crystal & space group & case & functional & result \\
\hline
BaAu$_{4}$Bi & F-43m & strontium at the barium position, x_Sr = 25% & MS1 & density of states within about 0.4 eV of the Fermi level 0.331 states/eV per atom \\
Hf5NbN6 & P-6m2 & C substituting for N (site 3 of 3), 1 in 24 & HSE06 & density of states within about 0.4 eV of the Fermi level 0.210 states/eV per atom \\
B2 CoGa & Pm-3m & Ge substituting for Co, 1 in 16 & r²SCAN & density of states within about 0.4 eV of the Fermi level 0.415 states/eV per atom; spin polarisation near the Fermi level 5.41 %; net spin moment of the cell 9.642 μB; largest spin moment on one atom 0.915 μB \\
Sc$_{3}$RuGa$_{2}$Al$_{3}$ & P-62m & - & SG4 & density of states within about 0.4 eV of the Fermi level 0.570 states/eV per atom \\
In$_{4}$Al$_{2}$N$_{5}$As & Cm & zinc at the aluminum position (4-fold site), 1 in every 6 substituted & r2SCAN+SOC & density of states within about 0.4 eV of the Fermi level 0.036 states/eV per atom \\
ZrPt$_{4}$HgAu$_{3}$ & Fmm2 & - & r2SCAN-L & density of states within about 0.4 eV of the Fermi level 0.387 states/eV per atom \\
Y$_{8}$Ni & P-62m & neutral nickel self-interstitial, 27-atom host supercell & PBEsol & density of states within about 0.4 eV of the Fermi level 1.174 states/eV per atom \\
fluorite-type PtSn$_{2}$ & - & molybdenum at the tin position, 1 in every 16 substituted & WC & density of states within about 0.4 eV of the Fermi level 0.430 states/eV per atom; spin polarisation near the Fermi level 7.10 %; net spin moment of the cell 1.303 μB; largest spin moment on one atom 1.082 μB \\
NbVInC & P-3m1 & zirconium at the niobium position, 1 in every 8 substituted & r²SCAN & density of states within about 0.4 eV of the Fermi level 0.544 states/eV per atom \\
Ta$_{2}$NbGa$_{2}$ & P4/mbm & - & LDA & density of states within about 0.4 eV of the Fermi level 0.381 states/eV per atom \\
SnPt$_{4}$Se$_{10}$ & P-3m1 & - & rev-vdW-DF2 & density of states within about 0.4 eV of the Fermi level 0.200 states/eV per atom \\
Fe7GaN2 & Fm-3m & S substituting for N, 1 in 8 & r²SCAN & density of states within about 0.4 eV of the Fermi level 0.702 states/eV per atom; spin polarisation near the Fermi level -56.27 %; net spin moment of the cell 65.65 μB; largest spin moment on one atom 2.981 μB \\
Hf6NbC4N3 & Cm & neutral Hf vacancy (site 4 of 6), 42-atom cell & HSE06 & density of states within about 0.4 eV of the Fermi level 0.200 states/eV per atom \\
Ti$_{4}$Pd$_{4}$Au$_{3}$ & I4/mmm & - & r²SCAN & density of states within about 0.4 eV of the Fermi level 0.629 states/eV per atom \\
Ta$_{2}$FeB$_{2}$ & P4/mbm & phosphorus at the boron position, 1 in every 12 substituted & HSE06 & density of states within about 0.4 eV of the Fermi level 0.214 states/eV per atom; spin polarisation near the Fermi level -8.43 %; largest spin moment on one atom 2.743 μB \\
HfZrWTiTe$_{8}$ & C2 & - & rev-vdW-DF2 & density of states within about 0.4 eV of the Fermi level 0.563 states/eV per atom; energy of mixing from Zr2WTiTe8 and Hf2WTiTe8 in the C2/m structure -0.204 meV/atom \\
Mg$_{2}$Y$_{3}$In & P-3m1 & cadmium at the indium position, x_Cd = 25% & optB88-vdW & density of states within about 0.4 eV of the Fermi level 0.915 states/eV per atom \\
orthorhombic Pt$_{3}$Si & - & tin at the silicon position, 1 in every 8 substituted & r2SCAN+rVV10+SOC & density of states within about 0.4 eV of the Fermi level 0.295 states/eV per atom \\
Ta$_{2}$NbB$_{4}$ & P1 & - & HSE03+SOC & density of states within about 0.4 eV of the Fermi level 0.249 states/eV per atom \\
ScCoBN & P4/nmm & In substituting for Sc, 1 in 8 & LDA & density of states within about 0.4 eV of the Fermi level 0.323 states/eV per atom \\
PdNiIn$_{2}$Bi & P3m1 & neutral nickel self-interstitial, 30-atom host supercell & PBEsol & density of states within about 0.4 eV of the Fermi level 0.494 states/eV per atom \\
HfNb$_{2}$C$_{2}$ & C2/m & - & HISS & density of states within about 0.4 eV of the Fermi level 0.231 states/eV per atom \\
Ge2TeSe6 & C2/m & - & HSE06 & density of states within about 0.4 eV of the Fermi level 0.098 states/eV per atom \\
MoNb$_{2}$AlC$_{3}$ & Cm & - & r²SCAN & density of states within about 0.4 eV of the Fermi level 0.347 states/eV per atom \\